DFT results

Task: estimate the PBEsol+DMFT result for WCo7 in Fm-3m (+1% biaxial strain in the (001) plane).
Answer: largest lasting moment of a d shell in the paramagnet 0.860 μB, largest instantaneous moment of a d shell 1.663 μB and mass enhancement of the quasiparticles 1.858

Q: What does PBEsol+DMFT give for trigonal NbVI6 in P-31m?
A: The largest lasting moment of a d shell in the paramagnet is 2.853 μB and the largest instantaneous moment of a d shell is 3.050 μB.

Q: What does PBEsol+DMFT give for monoclinic Ti3Co3NiPtAl2 in Cm (-1.2% uniaxial strain along [010])?
A: The largest lasting moment of a d shell in the paramagnet is 0.599 μB, the largest instantaneous moment of a d shell is 1.603 μB and the mass enhancement of the quasiparticles is 1.610.

Task: estimate the PBEsol+DMFT result for monoclinic Fe3Pt2Ni in C2/m (at 9 GPa).
Answer: largest lasting moment of a d shell in the paramagnet 2.284 μB and largest instantaneous moment of a d shell 2.629 μB